Simulation summary

When outward diffusive transport of F at the mixed Al–Rh termination of RhAl(110) (the most weakly bound atom of an adsorbed layer of 10.6 F atoms/nm² (8 per cell), with the others left on the surface, from its most stable site 2.15 to 4.3 Å deep to that on the surface) is calculated with rev-vdW-DF2 + harmonic transition-state theory (remark: not checked against measurements; the layer reconstructs the surface, and other reconstructions may be lower; metastable, as a structure with a displaced host atom lies over 1 eV lower), the lg(k/s⁻¹) at 200 °C is 10.4, the lg(k/s⁻¹) at 300 °C is 10.8 and the lg(k/s⁻¹) at 400 °C is 11.0. We ran TASK on r2SCAN geometries on C2/m β-Ga2O3 with 5.56% I-for-O substitution (3.2×10²¹ dopants per cm³) (neutral dopants in periodic images, 3 Ga neighbours, 1 tetrahedral, cell of undoped host at r2SCAN, no SOC) (remark: not checked against measurements) and found that its spectral weight retained by the unfolded band at EF is 60 %, its I character of the band at the Fermi surface is 1.9 % and its contribution of the replaced host atom to the band at the Fermi surface before doping is 3.0 %. When one impact of a neutral 25 eV Ar atom on fluorinated (-111) surface of monoclinic HfO2, carrying 18.3 F per nm², after 4.6 exchanges per nm², each of an O for 2 F (incident normal to the surface, aimed at a point 0.1 Å from the highest Hf atom, on a line 1.35 Å from F 1.2 Å above the top and 1.67 Å from F 1.0 Å above the top, slab at 0 K, depths below the host's highest atom, with negative values above it) is calculated with r2SCAN molecular dynamics (remark: the total energy wasn't well conserved; one trajectory, not a mean), the instantaneous projectile kinetic energy (t = 42.8 fs) is 7.17 eV, the instantaneous projectile kinetic energy (t = 53.2 fs) is 7.50 eV, the instantaneous projectile kinetic energy (t = 64 fs) is 7.40 eV and the instantaneous projectile kinetic energy (t = 74.9 fs) is 7.37 eV. We ran RPBE//r2SCAN+rVV10 on the reaction HCl(g) → HCl(surface, split or whole) on Ge(111), each top Ge atom capped by one H, after adsorption of 2.4 HCl nm⁻² (1.25 nm^2 surface supercell) (remark: r2SCAN+rVV10 missed its lab check on metals; a rebuilt layer, which a real surface needn't reach) and found that its mean ΔE_rxn from zero up to this coverage is 0.10 eV and its mean differential reaction energy over the coverage step from 1.6 per nm² to this coverage is 0.12 eV. When the gas-phase dissociation In(OH)(Me-amd)2⁺ → In(OH)(Me-amd) + Me-amd⁺ (rearranged) (Me-amd: N,N'-dimethylacetamidinato) is calculated with ωB97M-V//ωB97X-D3(BJ) (remark: not checked against measurements), the dissociation energy (T = 0 K) is 4.47 eV. We ran DFT (r2SCAN) on Zn2SnO4 (P4122) doped with Ti on 3.12% of the Zn sites (7.7×10²⁰ cm⁻³) (supercell with periodic neutral dopants, first shell 6 O, lattice vectors of the undoped host (r2SCAN)) (remark: the same calculation in HSE06 missed its lab check) and found that its spin-orbit-induced relative change in m*_opt of the undoped host at equivalent rigid-band electron doping is 0.0 %. We ran r2SCAN+rVV10 on the reaction ZrBr3* + F* + HBr(g) → ZrBr4* + HF(g) at a top Zr atom (originally bonded to 6 F) on (-111) surface of β-ZrF4 (1.80 nm^2 surface supercell) (remark: not checked against measurements; a state may be metastable) and found that its reaction energy of the ligand uptake step is 0.86 eV. When TaCl5 adsorbed on GaN(0001) with OH on 3/4 of the top Ga atoms and H2O on the remaining 1/4 (intact molecule, surface coverage 0.95 nm^-2) is calculated with r2SCAN+rVV10 (remark: the slab has an unscreened polarization field; the surface is metastable, as it has a lower form; a bond of the surface opens), the substrate deformation energy E_def,sub is 2.84 eV, the E_def(adsorbate) is 1.93 eV, the E_int between the deformed adsorbate and surface is -6.68 eV, the nonlocal correlation contribution to the adsorption energy (dispersion) is -0.55 eV, the zero-point vibrational energy difference upon adsorption is 0.03 eV and the top harmonic vibrational wavenumber of the adsorbate is 365 cm-1. We ran LAK with a full core hole on r2SCAN geometries on an O atom (neighbours Ga at 1.89 Å (which has 4 O), Ga at 1.93 Å (4 O), Ga at 1.98 Å (4 O); 2.02 Å from the defect) at an O vacancy (charge +2; the missing O was bonded to 3 Ga; nearest metals Ga at 2.3 Å, Ga at 2.3 Å, Ga at 2.5 Å, Ga at 3.1 Å and Ga at 3.1 Å) in amorphous Ga2O3 (1 eV broadening, energy scale calibrated to ZnO's measured peak) (remark: such values missed their lab check; a learned potential made the glass) and found that its oxygen K-edge XAS onset (0.25 Mb cross-section threshold) is 532.70 eV, its O K-edge XAS centroid (528–548 eV) is 538.42 eV, its oxygen K-edge absorption peak energy (1st of 3 peaks) is 534.0 eV, its O K-edge XAS peak position (peak 2 of 3) is 537.4 eV and its energy of the 3rd of 3 peaks in the O K-edge XAS spectrum is 542.8 eV. We ran r2SCAN on HSE06 geometries on a complex of a Mg-on-Zr substitution and a Si-on-Zr substitution in monoclinic ZrO2 (charge -1, spin 1/2, about C1 symmetry, nucleus: Zr with 7 O at 2.09 to 2.19 Å, 2.09 Å from the atom with the most spin) (remark: this charge is never the stable one; the isotropic part lacks core polarization; in a test radical the isotropic part was over 25% off the all-electron value) and found that its ⁹¹Zr anisotropic hyperfine coupling constant b (A∥ = a + 2b) is 0.47 MHz. We ran CCSD(T)//ωB97X-D3(BJ) on the gas-phase dissociative ionization e⁻ + AlCl2(OCH2CF3) → AlCl(OCH2CF3) + Cl⁺ + 2 e⁻ (remark: not checked against measurements) and found that its thermodynamic threshold energy at 0 K is 18.01 eV. We ran LAK ΔSCF on r2SCAN geometries on an O atom (neighbours Ga at 1.83 Å (which has 4 O), Zn at 1.88 Å (3 O), Zn at 1.95 Å (4 O)) in amorphous Ga-Zn-O with Ga:Zn = 1:1 (pristine structure from quench run 3) (remark: not checked against measurements; a learned potential made the glass) and found that its ΔEB(O 1s) with respect to the pristine-film O average is -0.09 eV. When Nb diffusion by exchange with a vacancy in Zr (P6_3/mmc) (substitutional on the Zr site, paired with V_Zr) is calculated with PBEsol on r2SCAN geometries (remark: the same calculation in r2SCAN missed its lab check on differences between solutes), the intrinsic diffusion activation energy (equilibrium vacancies) is 2.71 eV and the activation energy for diffusion with a frozen-in vacancy concentration is 0.53 eV. When S_i migration in TaC (Fm-3m) (S replacing C at rest, the C atom kicked out, gas reference H2S and H2 at 1 bar each, dilute, no compounds formed) is calculated with r2SCAN+rVV10 + harmonic transition-state theory on rescaled r2SCAN geometries and vibrations (remark: not checked against measurements; the small cell strains the interstitial, raising its energy; the small cell strains the saddle, raising its energy), the log₁₀[Φ/(atoms m⁻¹ s⁻¹)] at 100 °C is -116.6, the log₁₀[Φ/(atoms m⁻¹ s⁻¹)] at 400 °C is -55.9 and the log₁₀[Φ/(atoms m⁻¹ s⁻¹)] at 800 °C is -27.6. We ran HSE06 (relaxed in HSE06) on a single H trapped at an O vacancy in amorphous Ga–Zn–O with an Ga:Zn cation ratio of 1:5 (remark: a learned potential made the glass; not checked against measurements) and found that its lowest single-hop barrier, standard deviation over sites (q = +1, H moves among the metals) is 0.55 eV. We ran r2SCAN ΔSCF on r2SCAN+rVV10 geometries on an N atom (bonded to H, C and Si) of intact adsorbed SiH2(NHtBu)2 on a-InGaZnO4 (6.9 OH/nm²) (surface coverage 0.43 nm⁻²) (remark: not checked against measurements; one small patch, and a learned potential made the glass; the surface is metastable, as it has a lower form; a bond of the surface opens) and found that its core-level N 1s binding-energy shift (relative to N bonded to H, C and Si in gaseous SiH2(NHtBu)2) is -1.12 eV, its initial-state part of the N 1s shift (relative to N bonded to H, C and Si in gaseous SiH2(NHtBu)2) is -0.17 eV and its final-state (screening) part of the N 1s shift (relative to N bonded to H, C and Si in gaseous SiH2(NHtBu)2) is -0.95 eV. We ran ωB97M-V/SMD//B3LYP-D4 with no outer waters on the aqueous conversion of [Zr(C3H7NO2)(OH)4(H2O)] (distorted octahedral, singlet, ligand bound by 1 carboxyl O, protonated at amine N) to [Zr(C3H6NO2)(OH)3(H2O)2] (capped octahedral, singlet, ligand bound by 1 amine N and 1 carboxyl O) (balanced by liquid water; ligand, in any protonation state: β-alaninate) (remark: not checked against measurements) and found that its ΔG°(25 °C) is 12.2 kJ mol⁻¹. We ran optB88-vdW//rev-vdW-DF2 on the elementary step AlCl3* → AlCl2* + Cl* on the Al/Sc-terminated Al3Sc(111) surface precovered by 2.5 acac nm⁻² (2.03 nm² cell, acac: acetylacetonate) (remark: the same calculation in rev-vdW-DF2 missed its lab check on clean surfaces' barriers; the barrier may be too high, as the path starts above the reactants' lowest state) and found that its transition-state energy relative to the gas-phase reactant is -1.42 eV. When S transport along the Σ11 (113)/[1-10] symmetric tilt grain boundary in face-centred cubic Ir is calculated with RPBE (remark: the same calculation in r2SCAN missed its lab check), the S–V pair migration energy along [1-10] (Ir sites) is 1.69 eV, the S–V pair migration energy along [33-2] (Ir sites) is 2.40 eV, the S interstitial/interstitialcy migration energy, [1-10] direction is 1.61 eV and the S interstitial/interstitialcy migration energy, [33-2] direction is 1.90 eV. When an O atom (bonded to 4 Zn; 3.28 Å from the defect) at an O vacancy holding one H (charge -1; as H on metal; the missing O was bonded to 5 Zn; nearest metals Zn at 1.8 Å, Zn at 1.9 Å, Zn at 2.1 Å, Zn at 2.2 Å and Zn at 2.3 Å) in amorphous In-Zn-O with In:Zn = 1:2 is calculated with DFT (r2SCAN) (remark: such values missed their lab check; a learned potential made the glass; it may ionize in a larger cell; metals trap two of the electrons, and in HSE06 such forms are almost never as stable as charge +1), the ¹⁷O quadrupole coupling constant (C_Q) is 2.76 MHz and the quadrupolar asymmetry is 0.66. When a Ga atom (bonded to 5 O; 3.58 Å from the defect) at an O vacancy (charge +2; the missing O was bonded to 1 In and 3 Ga; nearest metals Ga at 2.2 Å, Ga at 2.3 Å, Ga at 2.3 Å, In at 2.7 Å and Ga at 3.0 Å) in amorphous In-Ga-O with In:Ga = 1:1 is calculated with DFT (r2SCAN) (remark: such values missed their lab check; a learned potential made the glass), the C_Q (e²qQ/h) of ⁷¹Ga is -13.3 MHz and the quadrupolar asymmetry is 0.70. We ran LAK + Boltzmann transport with a constant mean free path on Mg3Pt (P63cm) (r2SCAN structure) (remark: the same calculation in r2SCAN missed its lab check; may not be converged) and found that its 295 K Hall concentration (unsigned, from the mean Hall coefficient) is 16.5 ×10²² cm⁻³ and its Hall mobility per nanometre of carrier mean free path (T = 295 K) is 0.265 cm2/V·s. We ran DD-r2SCAN on a complex of As at a substitutional site and the H interstitial in C (Fd-3m) (total magnetic moment 0 μB for q = +2 and 1 μB for q = +1) (remark: the pair isn't bound at some charges) and found that its generalized coordinate change ΔQ, charge states +2/+1 is 1.33 amu^½ Å and its maximum atomic displacement between charge states +2 and +1 is 0.54 Å. We ran PBEsol on r2SCAN geometries on one impact of a neutral 15 eV He atom on W(100) without adsorbates (normal incidence, impact line 1.86 Å from one top W atom and 1.91 Å from another top W atom, slab at 0 K) (remark: not checked against measurements; a longer run might end differently; one trajectory, not a mean; too near zero to tell its sign) and found that its lasting energy change of the relaxed slab holding the He and whatever left it, at rest, relative to the untouched slab and the free projectile is -0.03 eV.